Simulation summary

compound & space group & method & remark & energy of mixing ΔE$_{mix}$ (reference states: Ga$_{4}$Al$_{2}$N$_{3}$P$_{3}$ and Ga$_{4}$Al$_{2}$N$_{3}$As$_{3}$, both in space group R3) [meV per atom] \\
\hline
Ga4Al2N3As2P & R3 & MS1 & doubtful: it includes the strain energy of another functional's geometry & 2.878 \\